Calculated properties

* beta-Si3N4 (P63/m), O on N's site next to interstitial O, in its lowest form at each charge: HSE06 (remark: its two charges lie on unlike sites or axes; it may have changed its form; not checked against measurements) (-1/-3) charge transition level above the VBM at +2% biaxial strain in the (001) plane 5.543 eV
* m-ZrO2, H in an interstitial position paired with Al incorporated on the Zr sublattice, energetically preferred configuration in each charge state: HSE06 (remark: it may have changed its form; not checked against measurements) (0/-2) charge transition level above the VBM at +2% biaxial strain in the (001) plane 4.308 eV
* low quartz (SiO2), Zn incorporated on the Si sublattice, energetically preferred configuration in each charge state: HSE06 (remark: the supercell may bias an open shell's anisotropy; it may have changed its form; not checked against measurements) (-1/-2) charge transition level above the VBM at +2% biaxial strain in the (001) plane 3.229 eV
* monoclinic HfO2 (P21/c), Si on Hf's site next to interstitial N, in its lowest form at each charge: HSE06 (remark: a charge isn't stable at this strain; not checked against measurements) (+1/-1) charge transition level above the VBM at +2% biaxial strain in the (001) plane 2.473 eV
* ordered Hf0.5Zr0.5O2 (#7), W incorporated on the Hf sublattice, chemically ordered alloy, most stable configuration at every charge state: HSE06 (remark: the supercell may bias an open shell's anisotropy; it may have changed its form; not checked against measurements) (+1/0) charge transition level above the VBM at +2% biaxial strain in the (001) plane 3.502 eV
* 4H-SiC (#186), Ni incorporated on the Si sublattice, energetically preferred configuration in each charge state: HSE06 (remark: it may have changed its form; not checked against measurements) (0/-1) charge transition level above the VBM at +2% biaxial strain in the (001) plane 0.791 eV
* hexagonal La2O3 (P-3m1), Al on La's site next to a vacancy of O, in its lowest form at each charge: HSE06 (remark: the supercell may bias an open shell's anisotropy; it may have changed its form; not checked against measurements) (+2/+1) charge transition level above the VBM at +2% biaxial strain in the (001) plane 3.717 eV
* θ-Al2O3 (C2/m), F on O's site next to a vacancy of O, in its lowest form at each charge: HSE06 (remark: the supercell may bias an open shell's anisotropy; a charge isn't stable at this strain; not checked against measurements) (+1/0) charge transition level above the VBM at +2% biaxial strain in the (001) plane 5.773 eV